First-principles data

We ran r2SCAN with HSE06 band edges on the interface between Mg and GaSb (110) (remark: this method failed a lab check: a barrier's change between two contacts on one III–V crystal; this method failed a lab check: a barrier's change between two nitrides or other such compounds on Si or Ge) and found that its Ec − EF at the interface is 0.335 eV and its EF − Ev at the interface is 0.202 eV. Measurements on Mg on GaSb find a Schottky barrier for electrons of 0.3 eV (300 K, n-type, highest reported value).
We ran r2SCAN with HSE06 band edges on the interface between CoSi₂ and Si (100) (remark: this method failed a lab check: a barrier's change on adding atoms) and found that its Ec − EF at the interface is 0.611 eV and its EF − Ev at the interface is 0.508 eV. In the lab, CoSi2 on Si shows a Schottky barrier for electrons of 0.65 eV (n-type) and a Schottky barrier for holes of 0.42 eV (single crystal, film, (110) face, epitaxial, 8-fold interface).
We ran r2SCAN+rVV10 with HSE06 band edges on Fm-3m Ag(100) on Fm-3m Cs2SnCl6(100), fit 4 (remark: this method failed a lab check: a barrier's change between two metals on one substrate) and found that its Ec − EF at the interface is 0.490 eV and its EF − Ev at the interface is 3.43 eV.
When YNiBi (110) [F4̄3m] covered by Nb₂AlC (101̄0) [P6₃/mmc] is calculated with r2SCAN+rVV10 with HSE06 band edges (remark: this method failed a lab check: a barrier's change between two metals on one substrate), the Ec − EF at the interface is 0.238 eV and the EF − Ev at the interface is -0.0190 eV.